First-principles data

We ran r2SCAN+rVV10 on C2CeCsO6 in #15 and found that its crystal density is 4.30 g/cm^3, its energy above the convex hull of competing phases is -41 meV/atom and its cohesive energy is 6.08 eV atom⁻¹.